{"compound": "the first intermediate in the aqueous cleavage of the Si-N bond of Si(NH2)(OH)2-N(SiH3)2 (a cluster model of silicon nitride) by water (helped by NH3)", "system": "3 further explicit waters, etchant at 1 mol/L, associative path; at this point: adduct", "method": "ωB97M-V/SMD//B3LYP-D4", "Si(central)–N(leaving) Wiberg index": 0.67, "net atomic charge of the silicon centre from intrinsic atomic orbitals [e]": 1.77, "IAO partial charge of the leaving nitrogen atom [e]": -1.32}
{"compound": "the second intermediate in the aqueous cleavage of the Si-N bond of SiF2-NH in the ring SiF2NH(SiH2NH)3 (a cluster model of silicon nitride) by water (helped by H3PO4)", "system": "3 further explicit waters, etchant at 1 mol/L, associative path; at this point: adduct", "method": "ωB97M-V/SMD//B3LYP-D4", "Si(central)–N(leaving) Wiberg index": 0.55, "net atomic charge of the silicon centre from intrinsic atomic orbitals [e]": 1.90, "IAO partial charge of the leaving nitrogen atom [e]": -0.97, "Si-O Wiberg bond order (new bond)": 0.53}